First-principles data

crystal, functional, remark, "log10 of the site-normalized backward rate constant in s⁻¹ at unit coverages, 300 °C"
the reaction MoCp(NO)* → Mo(NO)* + (Cp)* on Mo(321), harmonic transition-state theory on rev-vdW-DF2, this method missed its lab check on barriers; a ligand is bound by another atom than usual; DFT didn't follow the whole path, 2.4
RuOF4* + AlH2* → RuOF3* + AlH2F* on Ru(0001), harmonic transition-state theory on RPBE//rev-vdW-DF2, further bonds break past the saddle, -9.7
reaction MoBr4* + Si* → MoBr3* + SiBr* on Si-terminated tetragonal MoSi2(112), harmonic transition-state theory on rev-vdW-DF2, "this method missed its lab check on barriers; the surface itself rearranges; a lower path, on which other bonds change too, may exist", -8.4